Within r²SCAN+rVV10, KCu4S3 [Cmcm] is found to have a formation energy per atom of -0.49 eV/atom.

Within DFT-r2SCAN, the rubidium zirconium tin telluride Rb2ZrSnTe4 [C2/c, no. 15] is found to have an ion-clamped dielectric constant of 7.34.